Calculated properties

[DFT-LDA] AuNiPdSn (space group No. 156): average band velocity magnitude at EF = 3.907 10⁵ m/s
[PET-OMAD-S (machine-learned potential)] WCu (space group P4/mmm): lowest q = 0 optical phonon frequency ν_opt (minus sign if imaginary) = 147.5 cm⁻¹
[PW91] PbSnBi2 (space group No. 156), +1.5% (0001) biaxial strain, out-of-plane dimension fixed: near-Fermi-level density of states (DOS, window half-width ≈ 0.2 eV) = 0.285 states/eV per atom
[DFT (PBEsol)] Fe2P-type Pt2Ge (space group P-62m), +2.25% uniaxial strain along [1-100], other dimensions held: average nearest-neighbor distance = 2.488 angstrom, smallest first-neighbour distance of platinum = 2.438 angstrom, longest center-to-vertex distance in the Pt coordination polyhedron = 2.897 angstrom